Formula & Symmetry & Case & Theory & Remark & Result \\
\hline
bare β-Si₃N₄ (0001) surface & - & N atom (bonded to 2 C and W, and to Si of the surface; one of 2 alike) of intact adsorbed W(NtBu)2(NMe2)2, adsorbate coverage of 0.67 per nm² & r2SCAN ΔSCF on r2SCAN+rVV10 geometries & not checked against measurements; the surface is metastable, as it has a lower form; partly dissociated, with a bond stretched by over 18% & core-level N 1s binding-energy shift (relative to N bonded to 2 C and W in gaseous W(NtBu)2(NMe2)2) 1.46 eV; initial-state part of the N 1s shift (relative to N bonded to 2 C and W in gaseous W(NtBu)2(NMe2)2) 2.56 eV; final-state (screening) part of the N 1s shift (relative to N bonded to 2 C and W in gaseous W(NtBu)2(NMe2)2) -1.10 eV \\
Cr(NH₂OH)(OH)(H₂O)₄²⁺ (aq) & - & octahedral, quartet, ligand bound by 1 O on N, protonated at amine N; ligand, in any protonation state: hydroxylamine & ωB97M-V/SMD//B3LYP-D4 with no outer waters & - & Wiberg bond order from Cr to the ligand's O on N 0.52; Wiberg bond order from Cr to hydroxide 0.63; lowest Wiberg bond order from Cr to water 0.26; highest Wiberg bond order from Cr to water 0.32 \\
a-In-Zn-O (cation ratio In:Zn = 1:5) & - & Zn atom (bonded to 4 O; 3.59 Å from the defect) (the higher in shift of 2 such) at an O vacancy holding one H (charge +1; as H on metal; the missing O was bonded to 2 In and 2 Zn; nearest metals Zn at 2.0 Å, Zn at 2.0 Å, In at 2.2 Å, In at 2.9 Å and Zn at 3.2 Å) & r2SCAN & not checked against measurements; a learned potential made the glass; without the cell's charged background, about 0.2 eV higher per unit of positive charge; with the core hole its sign may differ & initial-state Zn 1s binding-energy shift (relative to its element's mean in the defect-free film) 0.23 eV; initial-state Zn 1s binding-energy shift (relative to the same atom without the defect) 0.04 eV \\
fluorinated β-Ga2O3(010), with 11.6 F per nm² & - & ligand transfer F* + NbCl5 → Cl* + NbFCl4, which hands Cl to a top Ga atom (originally bonded to 3 F and 2 O), 1.37 nm² cell & HSE06-D3(BJ)//r2SCAN+rVV10 & not checked against measurements; the surface is metastable, as it has a lower form & energy of the most strongly bound state found (relative to the separated reactants) -2.62 eV \\
the reaction NO* → N* + O* on Al-terminated D023-ZrAl3(110) & - & - & harmonic transition-state theory on optB88-vdW//rev-vdW-DF2 & the same calculation in rev-vdW-DF2 missed its lab check on barriers & log10 of the forward rate constant in s⁻¹ (200 °C) 12.2; log10 of the forward rate constant in s⁻¹ (300 °C) 12.4; log10 of the forward rate constant in s⁻¹ (400 °C) 12.6; log10 of the backward rate constant in s⁻¹ (300 °C, per site at unit coverages) -19.3 \\
a-In-Zn-O (cation ratio In:Zn = 1:2) & - & Zn atom (bonded to 4 O; 3.83 Å from the defect) at interstitial H (charge -1; as a hydroxyl; nearest metals Zn at 2.5 Å, Zn at 2.6 Å, Zn at 2.7 Å, Zn at 2.8 Å and Zn at 2.9 Å) & HSE06 on r2SCAN geometries & such values missed their lab check; a learned potential made the glass; it may ionize in a larger cell; metals trap two of the electrons, and in HSE06 such forms are almost never as stable as charge +1; includes a lasting rearrangement of the glass & quadrupole coupling C_Q of ⁶⁷Zn 16.3 MHz \\
α-quartz SiO₂ & - & nearest-neighbor Ga_Si–Kᵢ pair, charge +1, spin 1/2, about C1 symmetry, nucleus: O with 2 Si at 1.60 to 1.63 Å, 2.52 Å from the atom with the most spin & r2SCAN on HSE06 geometries & HSE06, which gave the structure, may spread the hole too far & quadrupole coupling eQVzz/h of ¹⁷O -4.43 MHz; net spin on the atom (in its Voronoi cell) 0.087 electrons \\
the gas-phase dissociative electron attachment e⁻ + SbMe2(OiPr) → SbMe2 + OiPr⁻ & - & - & CCSD(T)//ωB97X-D3(BJ) & not checked against measurements & thermochemical threshold energy at 0 K 1.32 eV \\
Os & P63/mmc & free-standing 1.08 nm thick (0001) film, 5 atomic layers, with 7.7 Cl atoms/nm² adsorbed in an ordered layer on the top face, 300 K, current along [1-100] & r2SCAN & not checked against measurements; the adsorbed atoms are so close that they probably repel and overlap & ballistic conductance per width 16.9 G₀/nm; ballistic conductance per cross-sectional area 1.21 ×10¹⁵ S/m²; ratio to the bulk's ballistic conductance per area 1.08; ratio to the bulk's conductivity (at the same constant relaxation time) 0.763; ratio to the clean film's ballistic conductance (along the same crystal direction) 0.780 \\
ScN & #225 & under uniaxial tension along [110], all other stress components relaxed & r2SCAN & past the first instability in r2SCAN & distance between the Sc-N neighbours that the load stretches most (at 7.5% tensile strain) 2.329 Å; distance between the Sc-N neighbours that the load stretches most (at 10% tensile strain) 2.359 Å; distance between the Sc-N neighbours that the load stretches most (at 12.5% tensile strain) 2.389 Å; distance between the Sc-N neighbours that the load stretches most (at 15% tensile strain) 2.421 Å; distance between the Sc-N neighbours that the load stretches most (at 17.5% tensile strain) 2.453 Å; distance between the Sc-N neighbours that the load stretches most (at 20% tensile strain) 2.486 Å \\
polar orthorhombic (Pca21) Hf0.75Zr0.25O2 with Si on 3.12% of the cation sites & - & stress-free, one quasi-random Hf23Zr8SiO64 cell, uniform polarization reversal with the polar and spacer layers swapping roles & PBEsol & the same calculation in r2SCAN+rVV10 missed its lab check; another path to the same state is lower; real films switch at far lower fields & intrinsic coercive field from the path's steepest slope (forward) 13.2 MV/cm; intrinsic coercive field from the path's steepest slope (backward) 13.1 MV/cm \\
amorphous indium gallium zinc oxide with an atomic ratio of In:Ga:Zn = 4:1:1 & - & O atom (bonded to 1 In, 1 Ga and 2 Zn; 2.78 Å from the defect) at interstitial H (charge -1; as H on metal; nearest metals Zn at 1.6 Å, In at 1.9 Å, Ga at 2.8 Å, In at 2.9 Å and Ga at 3.0 Å) & r2SCAN & such values missed their lab check; a learned potential made the glass; usually not the lowest form at this charge; includes a lasting rearrangement of the glass & quadrupole coupling C_Q of ¹⁷O 2.52 MHz; field-gradient asymmetry η 0.45 \\
reaction Ti(CH3CH(CH3)O)4* → Ti(CH3CH(CH3)O)3(CH3C(CH3)O)* + H* on Si-terminated C54-TiSi2(111) precovered with 13.2 H per nm² & - & cell cross-section 1.82 nm^2 & harmonic transition-state theory on r2SCAN+rVV10//rev-vdW-DF2 & the same calculation in rev-vdW-DF2 missed its lab check on clean surfaces' barriers; the layer has a lower arrangement that the search missed; the surface itself rearranges; the layer rearranges into a higher form than its reference, and a lower one may exist; the search may have missed a lower arrangement of the layer; may include a further rebuilding of the surface; may be too fast, as any rise to the separated fragments isn't counted & log10 of the reaction probability per collision from the gas (300 °C, if the layer doesn't block it) -7.2 \\
luzonite Ga3AlAs4 & P-43m & Cu on Ga's site, an ordered alloy & r2SCAN & - & Bader charge of the Cu atom (defect charge -2) 0.20 e \\
ordered Mg₀.₅Zn₀.₅Se & #115 & point defect In_Zn, chemically ordered alloy & r2SCAN+rVV10 & - & Bader charge of the In atom (defect charge +1) 1.19 e \\
amorphous In-Ga-Zn oxide (In:Ga:Zn = 3:1:1) & - & O atom (of a hydroxyl; neighbours In at 2.17 Å (which has 6 O), In at 2.23 Å (5 O); H at 0.986 Å; 0.99 Å from the defect) at interstitial H (charge -1; as a hydroxyl; nearest metals In at 2.7 Å, In at 2.7 Å, In at 2.7 Å, In at 2.8 Å and Ga at 3.1 Å) & r2SCAN ΔSCF & a learned potential made the glass; metals trap two of the electrons, and in HSE06 such forms are almost never as stable as charge +1; includes a lasting rearrangement of the glass; without the cell's charged background, about 0.2 eV higher per unit of positive charge & core-level O 1s binding-energy shift (relative to its element's mean in the defect-free film) 0.78 eV \\